Relaxed structures from a DFT study of these cases:
- perovskite CaTiO3 with 6 Ba for Ca and 6 Zr for Ti in 8 formula units; one quasi-random cell, stress-free
- perovskite BaZrO3; stress-free

They can include metastable forms, forms that only their symmetry keeps from distorting, and reference structures, such as a clean host or a free molecule. Many lattices were held, and may come from another functional. Learned potentials proposed many of the starting structures, and made any amorphous part.

A crystal, started in the perovskite structure (Ba3CaTiZr3O12), loosely relaxed in PBEsol with the lattice free:
{"group": "Cc", "cell": {"a": 11.574, "b": 11.588, "c": 8.238, "beta": 90.39}, "sites": [["Ba", "4a", 0.0085, 0.4989, 0.498], ["Ba", "4a", 0.2508, 0.2591, 0.4958], ["Ba", "4a", 0.2542, 0.2617, 0.9998], ["Ca", "4a", 0.0153, 0.001, 0.9629], ["O", "4a", 0.0106, 0.2136, 0.0006], ["O", "4a", 0.1033, 0.1038, 0.709], ["O", "4a", 0.1222, 0.3821, 0.2448], ["O", "4a", 0.1265, 0.1275, 0.2971], ["O", "4a", 0.1332, 0.3705, 0.7644], ["O", "4a", 0.2402, 0.0327, 0.9956], ["O", "4a", 0.2503, 0.4915, 0.5168], ["O", "4a", 0.3611, 0.3737, 0.252], ["O", "4a", 0.3667, 0.1333, 0.7194], ["O", "4a", 0.3779, 0.1233, 0.2777], ["O", "4a", 0.378, 0.389, 0.7768], ["O", "4a", 0.4891, 0.2308, 0.0009], ["Ti", "4a", 0.2584, 0.4998, 0.2366], ["Zr", "4a", 0.0017, 0.247, 0.2482], ["Zr", "4a", 0.0022, 0.2471, 0.7482], ["Zr", "4a", 0.2489, 0.0008, 0.2425]]}

A crystal, started in the perovskite structure (6 Ba, 2 Ca, 24 O, 2 Ti and 6 Zr atoms), relaxed in PBEsol with the lattice free:
40
Lattice="8.1683 0.0007 0.0035 0.0007 8.2623 -0.0148 0.0035 -0.0148 8.1914" pbc="T T T"
O 2.216 2.208 0.047
Ba 4.107 4.178 0.043
O 1.889 5.761 0.025
Ba 4.116 0.083 0.073
O 6.022 2.009 0.117
O 6.208 6.03 0.094
O 1.941 8.234 1.797
O 8.095 2.012 1.901
Ti 6.145 2.218 2.007
Zr 2.003 6.194 2.018
O 4.14 6.181 1.998
Ti 6.165 6.323 1.981
O 6.188 8.136 1.976
Zr 2.029 2.084 2.062
O 6.138 4.021 2.055
O 8.074 6.041 2.098
O 4.167 2.007 2.198
O 2.052 4.104 2.322
Ba 4.137 -0.001 4.021
Ba 4.152 4.19 4.032
Ba 8.117 8.241 3.987
O 1.884 1.794 4.134
O 6.273 2.01 4.075
Ba 8.13 4.146 4.069
O 6.095 6.215 4.065
O 2.026 6.402 4.116
O 2.311 4.114 5.93
O 4.095 1.752 6.098
Zr 6.136 2.095 6.148
Zr 2.028 2.108 6.177
O 5.858 4.124 6.162
O 8.141 5.757 6.188
Zr 1.989 6.23 6.195
Zr 6.143 6.23 6.165
O 6.503 0.001 6.322
O 4.072 6.463 6.273
O 1.632 -0.011 6.506
O 8.157 2.406 6.539
Ca 8.115 0.502 8.172
Ca 8.057 4.424 8.179

A crystal, started in the perovskite structure (6 Ba, 2 Ca, 24 O, 2 Ti and 6 Zr atoms), relaxed in r2SCAN+rVV10 with the lattice free:
40
Lattice="8.1991 0.0002 0.0038 0.0002 8.2813 -0.0075 0.0038 -0.0075 8.2119" pbc="T T T"
Ca 8.136 0.469 0.018
O 2.191 2.234 0.048
Ca 8.092 4.412 0.02
O 1.904 5.795 0.031
Ba 4.133 0.069 0.072
O 6.062 2.023 0.119
Ba 4.121 4.18 0.051
O 6.231 6.051 0.102
O 1.912 8.261 1.794
O 8.122 2.046 1.908
Ti 6.171 2.228 2.018
Zr 2.01 6.213 2.03
O 4.157 6.219 2.012
Ti 6.197 6.342 1.995
O 6.239 8.157 1.971
Zr 2.034 2.092 2.066
O 6.157 4.031 2.058
O 8.104 6.053 2.091
O 4.181 2.009 2.182
O 2.061 4.12 2.311
Ba 4.159 0.002 4.044
Ba 8.15 8.264 4.024
O 1.905 1.817 4.142
O 6.279 2.016 4.081
Ba 4.164 4.197 4.054
Ba 8.162 4.153 4.091
O 6.129 6.236 4.074
O 2.031 6.42 4.128
O 2.3 4.13 5.953
O 4.109 1.788 6.126
Zr 2.031 2.112 6.201
Zr 6.162 2.1 6.177
O 5.9 4.136 6.18
O 8.173 5.797 6.215
Zr 1.998 6.24 6.218
Zr 6.17 6.239 6.194
O 6.505 0.002 6.341
O 4.09 6.465 6.278
O 1.655 -0.007 6.52
O 8.186 2.401 6.524

A crystal, started in the perovskite structure (6 Ba, 2 Ca, 24 O, 2 Ti and 6 Zr atoms), relaxed in LDA with the lattice free:
40
Lattice="8.105 0.0019 0.0023 0.002 8.1809 -0.0088 0.0023 -0.0087 8.1183" pbc="T T T"
Ca 8.04 0.502 0.005
O 2.237 2.204 0.047
Ba 4.082 4.139 0.045
Ca 7.983 4.374 -0.001
O 1.863 5.666 0.027
Ba 4.086 0.086 0.075
O 5.962 1.994 0.115
O 6.169 5.968 0.095
O 1.882 8.159 1.743
O 8.032 2.028 1.862
Zr 2.012 2.066 2.043
Ti 6.096 2.196 1.996
O 6.077 3.999 2.038
Zr 1.985 6.135 1.999
O 4.108 6.142 1.974
Ti 6.119 6.257 1.97
O 6.161 8.074 1.952
O 8.01 5.971 2.087
O 4.137 1.981 2.189
O 2.045 4.07 2.326
Ba 4.109 -0.001 3.989
O 6.237 1.993 4.031
Ba 8.068 4.103 4.034
Ba 4.126 4.151 3.997
O 6.045 6.162 4.023
Ba 8.052 8.154 3.954
O 1.863 1.755 4.096
O 2.016 6.366 4.08
O 2.297 4.08 5.855
O 4.066 1.732 6.032
Zr 2.009 2.086 6.127
Zr 6.094 2.078 6.101
O 5.804 4.092 6.105
O 8.077 5.689 6.129
Zr 1.971 6.169 6.147
Zr 6.099 6.173 6.118
O 4.04 6.413 6.227
O 6.473 0.01 6.271
O 1.601 -0.004 6.473
O 8.096 2.413 6.516
